LAK run on rutile O₂Ta, r2SCAN-relaxed structure (remark: the lattice has imaginary phonons at 295 K in one or more functionals) finished: ballistic conductance per area (across the (001) plane) = 0.869 ×10¹⁵ S/m², ballistic conductance per area (across the (100) plane) = 0.353 ×10¹⁵ S/m², ballistic conductance per area (across the (110) plane) = 0.353 ×10¹⁵ S/m², ballistic conductance per area (across the (101) plane) = 0.798 ×10¹⁵ S/m², ballistic conductance per area (across the (111) plane) = 0.749 ×10¹⁵ S/m²
LC-ωPBE-D3(BJ)/SMD//B3LYP-D4 run on the aqueous cleavage of the Zr-N bond of Zr(OH)3-NH2 (a cluster model of the oxidised surface of a nitride of Zr) by H3PO4, 3 further explicit waters, etchant at 1 mol/L, a second alternative to the lowest path found, a path on which the metal first binds the new group (remark: this method missed its lab check; rough, as a constrained structure stands in for a saddle; the metal has fewer neighbors than in many solids, so may react far more easily than its film; the metal may hold too few waters; ωB97M-V's barriers on metals are below measured ones) finished: Gibbs energy barrier at 25 °C (largest rise from the reactants or any minimum reached first) = 71.2 kJ/mol
HSE06-D3(BJ)//r²SCAN+rVV10 run on O-Mo(NMe2)3* on amorphous Al₂O₃ (7.2 OH nm⁻²) formed from Mo(NMe2)4 and O-H* by HNMe2 elimination, reaction Mo(NMe2)3* + H2 → MoH(NMe2)2* + HNMe2, 1.11 nm² of surface per supercell (remark: not checked against measurements; a spin crossing wasn't calculated; a structure isn't fully relaxed; its electronic state is in doubt; one patch of a glass that a learned potential made; the path was followed in a higher electronic state; the precursor's own reaction is doubtful; the slab has a lower form) finished: activation barrier (from the adsorbed state) = 0.75 eV
RPBE//rev-vdW-DF2 run on HCOOH* → HCOO* + H* on Mo(110) precovered with 10.7 F/nm², slab area 1.12 × 10⁻¹⁴ cm² per cell (remark: the layer has a lower arrangement that the search missed; the barrier may be too high, as the path starts above the reactants' lowest state; any barrier to entering the layer is left out) finished: energy of the transition state relative to the gas-phase reactant = 0.33 eV
r²SCAN-D4//ωB97X-D3(BJ) run on gaseous Rh(CH3O)Cl2 finished: energy of the triplet relative to the singlet = -1.5 kJ/mol
r²SCAN on r²SCAN+rVV10 geometries run on slab model of the monoclinic Hf₀.₅Zr₀.₅O₂ (1̄01) surface (P21/c, free-standing, 8 cation layers), alternating Hf/Zr layers, coverage of 5 H₂O per 35 Å² surface cell on each side (remark: not checked against measurements) finished: energy relative to the bulk monoclinic (P21/c) phase and free H2O at 0 K = -228.6 meV per cation
CCSD(T)//ωB97X-D3(BJ) run on dissociative electron attachment to gas-phase Zr(OH)₃ forming OH⁻ and Zr(OH)₂ (remark: not checked against measurements; a ground state's spin is unsure) finished: thermochemical threshold energy at 0 K = 4.01 eV
r²SCAN + Boltzmann transport with a constant mean free path run on hexagonal Ge₃Lu₅ (space group P6₃/mcm, hexagonal), r2SCAN-relaxed structure (remark: not checked against measurements) finished: transverse orbital magnetoresistance Δρ/ρ (averaged over three axes, with field times mean free path at 100 T nm) = 1.9 %, transverse orbital magnetoresistance Δρ/ρ (averaged over three axes, with field times mean free path at 1000 T nm) = 42 %, longitudinal orbital magnetoresistance Δρ/ρ (averaged over three axes, with field times mean free path at 100 T nm) = 0.77 %, longitudinal orbital magnetoresistance Δρ/ρ (averaged over three axes, with field times mean free path at 1000 T nm) = 14 %
r2SCAN meta-GGA run on Ga-Zn-O in the amorphous phase (Ga:Zn at. ratio 1:1), Ga atom (neighbours O at 1.82, 1.85 and 1.94 Å; H at 1.64 Å; nearest metal Ga at 2.92 Å; 1.64 Å from the defect) at an O vacancy holding one H (charge 0; as H on metal; the missing O was bonded to 2 Ga and 1 Zn; nearest metals Ga at 1.8 Å, Zn at 2.0 Å, Ga at 2.9 Å, Zn at 3.0 Å and Zn at 3.1 Å) (remark: not checked against measurements; a learned potential made the glass; this method's Ga and In couplings were 30 to 70% too small in two measured radicals; the isotropic part lacks core polarization; this form is never the stable one in HSE06) finished: isotropic ⁶⁹Ga hyperfine coupling = 114 MHz, principal ⁶⁹Ga hyperfine value (smallest in size) = 108 MHz, principal ⁶⁹Ga hyperfine value (middle in size) = 108 MHz, principal ⁶⁹Ga hyperfine value (largest in size) = 128 MHz
PBE0-D4//rev-vdW-DF2 run on solid Co(C8H12)(C9H7) (C8H12 has SMILES CC1=C(C)C(C)=C1C, C9H7 has SMILES c1cc[c-]2cccc2c1), P21 molecular crystal, primitive cell of 2 formula units (remark: the same calculation in rev-vdW-DF2 missed its lab check on differences between like compounds) finished: static sublimation energy (no vibrations) = 94.7 kJ/mol, sublimation enthalpy at 298 K = 88.9 kJ/mol, D4 dispersion part of the static sublimation energy = 105.4 kJ/mol
r²SCAN on r²SCAN+rVV10 geometries run on hydroxylated (1̄11) face of monoclinic-phase ZrO₂ bearing 4.5 bridging OH groups per square nanometer, O atom (in C4H13N2OZr; bonded to H and Zr, and to Zr of the surface) of the adsorbed product of the step O-Zr(NMe2)3* + H2O → O-Zr(NMe2)2(OH)* + HNMe2 (earlier: Zr(NMe2)4 binds at O-H and loses NMe2 as HNMe2), surface concentration Γ = 0.75 nm⁻² (remark: the product may have lower forms) finished: Bader charge of O (ground state) = -1.33 e, Bader charge of O (with the core hole, counting its charge) = -0.84 e, adsorbate's gain of Bader electrons with the core hole (which overstates the charge transfer) = 0.22
r2SCAN meta-GGA run on amorphous InGaZnO4 of low density (4.75 g/cm³), Ga atom (neighbours O at 1.83, 1.86 and 1.91 Å; nearest metal Ga at 3.18 Å; 2.68 Å from the defect) with the most spin in its sphere at an O vacancy holding one H (charge 0; as H on metal; the missing O was bonded to 2 Ga and 1 Zn; nearest metals Zn at 1.7 Å, Ga at 1.7 Å, Ga at 2.7 Å, Ga at 3.6 Å and In at 3.8 Å) (remark: a learned potential made the glass; it may ionize in a larger cell; this form is never the stable one in HSE06) finished: net s spin on the atom (in its PAW sphere) = 0.095 electrons, net p spin on the atom (in its PAW sphere) = 0.076 electrons, net d spin on the atom (in its PAW sphere) = 0.007 electrons
harmonic transition-state theory on r²SCAN+rVV10//rev-vdW-DF2 run on reaction Rh(acac)(CO)2* → Rh(acac)(CO)* + CO* on Rh(111) precovered with 6.4 CH3 per nm², 1.57 nm² cell, acac: acetylacetonate (remark: the same calculation in rev-vdW-DF2 missed its lab check on clean surfaces' barriers; the slab's lower magnetic state isn't used; may be too fast, as any rise to the separated fragments isn't counted) finished: log10 of the forward rate constant in s⁻¹ (200 °C) = 10.7, log10 of the forward rate constant in s⁻¹ (300 °C) = 11.1, log10 of the forward rate constant in s⁻¹ (400 °C) = 11.3, log10 of the reaction probability per collision from the gas (300 °C, if the layer doesn't block it) = 0.0
transition-state theory on HSE06-D3(BJ)//r²SCAN+rVV10 run on amorphous HfO₂ with 6.7 OH/nm², reaction O-[C6H11]* + MoCl5 → O-MoCl4* + [C6H11]Cl at a full inhibitor layer of 3-hexyne (bound by hexyne + H* → C6H11*; 2.5 per nm²), less one molecule per cell,, cell footprint 1.19 nm², gas pressure set to 10 Pa (remark: not checked against measurements; one patch of a glass that a learned potential made; with estimated vibrations) finished: log10 of the net rate per site in s⁻¹, ignoring competing reactions (250 °C) = -11.7, log10 of the net rate per site in s⁻¹, ignoring competing reactions (400 °C) = -6.3, log10 of the net rate per site in s⁻¹, ignoring competing reactions (550 °C) = -4.5
r²SCAN ΔSCF run on Ga-Zn-O in the amorphous phase (Ga:Zn at. ratio 1:2), O atom (neighbours Ga at 1.81 Å (which has 4 O), Zn at 1.91 Å (4 O), Zn at 1.94 Å (4 O); 3.72 Å from the defect) at an O vacancy holding one H (charge +1; as H on metal; the missing O was bonded to 2 Ga and 1 Zn; nearest metals Ga at 1.7 Å, Zn at 2.9 Å, Ga at 3.0 Å, Zn at 3.4 Å and Zn at 3.4 Å) (remark: not checked against measurements; a learned potential made the glass; without the cell's charged background, about 0.2 eV higher per unit of positive charge) finished: core-level O 1s binding-energy shift (relative to its element's mean in the defect-free film) = 0.13 eV
r2SCAN meta-GGA run on cubic Si (space group Fd3̄m, cubic), (111) lamella of four hexagonal-stacked layers, for the pair of bounding faces finished: expansion normal to the fault = 0.086 Å
ωB97X-D3(BJ) run on gaseous LuOCl⁺, doublet, cation of: chlorooxolutetium finished: harmonic wavenumber (mode 1 of 3 in ascending order) = 105 cm-1, harmonic wavenumber (mode 2 of 3 in ascending order) = 417 cm-1, harmonic wavenumber (mode 3 of 3 in ascending order) = 634 cm-1
scalar-relativistic MP2 run on arsenic–iridium neutral-atom pair in isolation, most stable electronic state found, E = 0 for the dissociated atoms (remark: not checked against measurements; lacks spin-orbit coupling, which matters here) finished: interaction energy (1 Å apart) = 198.6 eV, interaction energy (1.1 Å apart) = 123.6 eV, interaction energy (1.2 Å apart) = 75.41 eV, interaction energy (1.3 Å apart) = 44.82 eV, interaction energy (1.4 Å apart) = 25.44 eV, interaction energy (1.5 Å apart) = 13.13 eV
r²SCAN+rVV10 run on polar orthorhombic (Pca21) HfO2 with Ce on 6.25% of the cation sites, (111) film at -3% biaxial strain, one quasi-random Hf30Ce2O64 cell finished: volume per cation site = 32.49 Å³, mean polar displacement of the anions from their fluorite sites = 0.290 Å, mean in-plane stress (positive if tensile) = -13.5 GPa
r²SCAN + transition-state theory with a kT/h prefactor run on N vacancy in the near-interface region of Si₃N₄ on polar-face GaN, 3.4 Å into the amorphous Si3N4 from interface 1, the Ga face, (0001), of GaN against Si3N4, total charge +2, reaction: H in the N vacancy → the vacancy + H on a nearby anion (remark: one path at one site in one model; the reactants have a lower arrangement; not checked against measurements) finished: log10 of the zero-point-corrected forward rate per second (at 125 °C) = -5.2, log10 of the zero-point-corrected forward rate per second (at 400 °C) = 2.4
r2SCAN meta-GGA run on β-N₄Si₃ (space group P6₃/m, hexagonal), complex formed by an Al dopant on a Si site and antisite Si on the N sublattice, defect charge +2, at the N position coordinated by 3 silicon atoms at 1.73 Å finished: Bader charge of Si (mean over 2 atoms 4.1 Å from the defect's centre) = 3.07 e, Bader charge of N (mean over 2 atoms 4.2 Å from the defect's centre) = -2.30 e
r2SCAN meta-GGA run on α-quartz SiO2 (space group P3221), C on Si's site next to interstitial Li, charge 0, C1 symmetry, local vibrational mode: the 2nd highest of 3, mainly a stretch of O-C, in a phonon gap finished: share of the mode's kinetic energy (on the defect's C) = 0.46, share of the mode's kinetic energy (on an O 1.41 Å from the defect's C) = 0.23, share of the mode's kinetic energy (on an O 1.36 Å from the defect's C) = 0.07, share of the mode's kinetic energy (on a nearby Si) = 0.03, angle of the motion from the c axis (for the defect's C) = 75 degrees
ωB97X-D3(BJ) run on gaseous SbCl2(NHMe)⁻, doublet, anion of: dichloro(methylamido)antimony finished: shortest Sb-Cl distance (center to ligand) = 2.583 Å, longest Sb-Cl distance (center to ligand) = 2.639 Å, Sb-N distance = 2.026 Å, Cl-Sb-Cl angle = 172 degrees, smallest Cl-Sb-N angle = 83 degrees, largest Cl-Sb-N angle = 89 degrees
r²SCAN + Boltzmann transport with a constant mean free path run on trigonal AuMg₃ (space group P3̄c1, trigonal), r2SCAN-relaxed structure (remark: this method missed its lab check; a component's sign depends on the scattering that is assumed; the bands' parts of the mean Hall coefficient nearly cancel, so unequal scattering could change even its sign) finished: ordinary weak-field Hall coefficient at 295 K (negative if electron-like) (field along a) = 1.32 ×10⁻¹⁰ m³/C, ordinary weak-field Hall coefficient at 295 K (negative if electron-like) (field along c) = -1.49 ×10⁻¹⁰ m³/C, ordinary weak-field Hall coefficient at 295 K (negative if electron-like) (averaged over directions) = 0.385 ×10⁻¹⁰ m³/C
r²SCAN+rVV10 with HSE06 band edges run on 2H-Se₂W (space group P6₃/mmc, hexagonal), K dopant on a W site, under the most favourable growth conditions for the dopant, Δμ_K = -2.35 eV and Δμ_W = -1.76 eV relative to the elemental phases (remark: not checked against measurements) finished: formation energy with Fermi level at valence band top (charge -1) = 6.53 eV, formation energy with Fermi level at valence band top (charge -2) = 7.42 eV, formation energy with Fermi level at valence band top (charge -3) = 9.00 eV, formation energy with Fermi level in mid gap = 5.78 eV
PBEsol on r²SCAN geometries run on cubic NZr (space group Fm3̄m, cubic), coherent (111) twin boundary with cations at the boundary plane (remark: not checked against measurements) finished: fault energy = 119 mJ/m²
HSE06 on r²SCAN geometries run on amorphous mixed oxide of indium, gallium and zinc in the atomic proportions 2:1:1, O atom (bonded to 2 In and 2 Zn at 2.09 to 2.28 Å), defect-free, melt-quenched sample 5 (remark: such values missed their lab check; a learned potential made the glass) finished: quadrupole coupling C_Q of ¹⁷O = -4.57 MHz
optB88-vdW//rev-vdW-DF2 run on the reaction SiH4* + Cl* → SiH3* + HCl* on Si-terminated tetragonal WSi2(112) (remark: not checked against measurements) finished: reaction energy (each species adsorbed separately) = 0.73 eV
transition-state theory with Eckart tunneling on r²SCAN-D4//ωB97X-D3(BJ) run on gas-phase abstraction Ir(acac)(cod) + OH → Ir(CH3C(O)CHC(CH2)O)(cod) + H2O, acac: acetylacetonate, cod: 1,5-cyclooctadiene (remark: not checked against measurements; part of the path wasn't followed, so the barrier may be higher; overstated, as the saddle lies below the reactants) finished: log10 of the rate constant in cm³ molecule⁻¹ s⁻¹ (100 °C, high-pressure limit) = -9.3, log10 of the rate constant in cm³ molecule⁻¹ s⁻¹ (200 °C, high-pressure limit) = -9.5, log10 of the rate constant in cm³ molecule⁻¹ s⁻¹ (300 °C, high-pressure limit) = -10.0, log10 of the rate constant in cm³ molecule⁻¹ s⁻¹ (400 °C, high-pressure limit) = -10.5
HSE06 on r²SCAN geometries run on amorphous mixed oxide of indium, gallium and zinc in the atomic proportions 5:1:6, Ga atom (bonded to 5 O; 3.58 Å from the defect) at an O vacancy holding one H (charge -1; as H on metal; the missing O was bonded to 3 In; nearest metals In at 1.9 Å, In at 2.2 Å, In at 2.4 Å, In at 2.5 Å and Ga at 3.6 Å) (remark: such values missed their lab check; a learned potential made the glass; it may ionize in a larger cell; metals trap two of the electrons, and in HSE06 such forms are almost never as stable as charge +1; includes a lasting rearrangement of the glass) finished: quadrupole coupling C_Q of ⁷¹Ga = -26.3 MHz
r2SCAN meta-GGA run on β-Ga2O3 (space group C2/m), N on O's site next to a vacancy of O, in its lowest form at each charge (remark: not checked against measurements) finished: relaxation volume (charge +1, Fermi level at the valence band top) = 6.8 Å³, relaxation volume (charge +1, Fermi level at the conduction band bottom) = 14.1 Å³, slope of the formation energy with tensile biaxial strain in the (001) plane (charge +1, Fermi level at the valence band top) = -60 meV/%, slope of the formation energy with tensile strain under uniaxial stress along [100] (charge +1, Fermi level at the valence band top) = 1 meV/%
r²SCAN+rVV10 run on zb-AlN:Y with Y on 41.7% of cation sites, zero pressure, one Al₂₈Y₂₀N₄₈ SQS finished: effective coordination number of Al = 3.9, mean bond length of Al = 1.926 Å, effective coordination number of Y = 4.0, mean bond length of Y = 2.238 Å, effective coordination number of N = 3.3, mean bond length of N = 1.991 Å